r2SCAN with HSE06 band edges predicts that the V₃Co–a-ZrO₂ interface (remark: a learned potential made the glass; doubtful) has a p-type Schottky barrier of 3.945 eV.